{"formula": "Ag2SiTe3", "sg": "P2_1/c, monoclinic", "xc": "r2SCAN+rVV10", "B/G ratio": 2.55, "longitudinal sound velocity [km s⁻¹]": 2.96, "shear-wave speed c_s [km s⁻¹]": 1.50, "average sound speed v_avg [km s⁻¹]": 1.69, "Debye temperature [K]": 164, "theoretical minimum κ_L [W/(m K)]": 0.35}
{"formula": "Ba2ZnV2O8", "sg": "P21/c", "xc": "r²SCAN", "elastic tensor component C44 [GPa]": 30.4, "elastic tensor component C55 [GPa]": 38.2, "elastic tensor component C66 [GPa]": 28.8, "elastic tensor component C15 [GPa]": 1.6, "elastic tensor component C25 [GPa]": -3.6, "elastic tensor component C35 [GPa]": -2.5}